Simulation summary

SrMg2In3 (space group #63) by DFT-r2SCAN → interband ε2 (3 eV) 9.9, interband ε2 (5 eV) 3.0